{"formula": "AlB2-type ZrB2", "case": "neutral missing zirconium atom, in the zirconium-rich limit, using a cell of 24 atoms", "xc": "PBE", "E_f [eV]": 5.83}
{"formula": "(11-20) TiGeCSi surface", "sg": "P3m1, trigonal", "case": "3.6 Å slab", "xc": "PBEsol", "average nearest-neighbor distance [Å]": 1.994, "film thickness measured between the outermost atomic centers [Å]": 3.092, "shortest interatomic distance [Å]": 1.818}
{"formula": "(001) C49 ZrSi2 surface", "case": "9.1 Å slab", "xc": "PBEsol", "average nearest-neighbor distance [Å]": 2.527, "film thickness measured between the outermost atomic centers [Å]": 7.554, "shortest interatomic distance [Å]": 2.367}
{"formula": "(10-11) BeF2 surface", "sg": "P6_222, hexagonal", "case": "6.6 Å slab", "xc": "HSE06", "electron affinity (EA) [eV]": 2.03}
{"formula": "(010) Al2NiCo surface", "sg": "Pmc2_1, orthorhombic", "case": "9.8 Å slab", "xc": "PBEsol", "surface formation energy [J/m2]": 2.14}
{"formula": "(10-10) ReZrSi surface", "sg": "P-62m, hexagonal", "case": "18.0 Å slab", "xc": "r2SCAN", "remark": "doubtful: it includes the strain energy of another functional's geometry", "surface formation energy [J/m2]": 2.90}
{"formula": "(11-20) CuPt-ordered AlGaAs2 surface", "sg": "R3m, rhombohedral", "case": "8.0 Å slab", "xc": "PBE", "ionisation energy [eV]": 5.17}
{"formula": "MnCrSb2", "sg": "Pnnm, orthorhombic", "case": "vanadium incorporated on the manganese sublattice, substitution level 1/8", "xc": "r2SCAN", "a-axis length [Å]": 6.042, "lattice parameter b [Å]": 7.010, "c-axis length [Å]": 4.060, "⟨dNN⟩ (dopant site, 8-fold coordination) [Å]": 2.838, "change in cell volume per atom [%]": 0.001}
{"formula": "AlLiS2", "sg": "R3m, rhombohedral", "xc": "vdW-DF-cx", "remark": "doubtful: it includes the strain energy of another functional's geometry", "ΔHf [eV/atom]": -1.25}
{"formula": "LiAg2Cl2Br", "sg": "P3m1, trigonal", "case": "neutral missing lithium atom, periodic cell with 24 atoms", "xc": "PBE+D3(BJ)", "remark": "doubtful", "total magnetization of the cell [μ_B]": 0.359, "largest local spin magnetic moment μ_spin [μ_B]": 0.068}
{"formula": "SnSi2CGe2", "sg": "P3m1, trigonal", "case": "bismuth incorporated on the germanium sublattice (next to 3 Si and 1 Sn), substitution level 1/8", "xc": "LAK", "calculated highest occupied to lowest unoccupied eigenvalue gap [eV]": 0.000}
{"formula": "Pt2Ta2S6TeSe", "case": "two-dimensional structure", "xc": "PBEsol", "remark": "doubtful", "electron work function [eV]": 5.02}
{"formula": "(110) CuIr surface", "sg": "P4/mmm, tetragonal", "case": "7.5 Å slab", "xc": "r2SCAN", "average DOS within approximately ±0.2 eV of the Fermi level [states/eV per atom]": 1.591}
{"formula": "Al", "case": "(0001) thin film, ~7 Å thick, outermost Al replaced by In", "xc": "BLYP", "remark": "doubtful", "average DOS within approximately ±0.2 eV of the Fermi level [states/eV per atom]": 0.433}
{"formula": "B4N3P", "sg": "R-3m, rhombohedral", "case": "two-dimensional structure, number of layers: 1", "xc": "PBE+D3(BJ)", "remark": "doubtful", "ionisation energy [eV]": 5.83}
{"formula": "(0001) In2O3 surface", "sg": "P3_121, trigonal", "case": "9.8 Å slab", "xc": "AM05", "surface formation energy [J/m2]": 1.38}